Computed values

compound & case & method & result \\
\hline
second TS in the aqueous Ga-As bond-breaking reaction between HCl and the Ga(OH)2(H2O)-AsH2 cluster model of GaAs & 3 further explicit waters, etchant at 1 mol/L, its parts already together, a path on which the metal first binds the new group; at this point: H transfer & B3LYP-D4/C-PCM & Ga–As distance to the leaving group 2.439 Å; magnitude of the unstable-mode frequency 998 1/cm \\
the second intermediate in the aqueous cleavage of the Ga-As bond of GaCl2(H2O)-AsH2 (a cluster model of GaAs) by HCl & 3 further explicit waters, etchant at 1 mol/L, its parts already together, a path on which the metal first binds the new group; at this point: with the bond whole and a new group other than water on the metal & B3LYP-D4/C-PCM & Ga–As distance to the leaving group 2.719 Å \\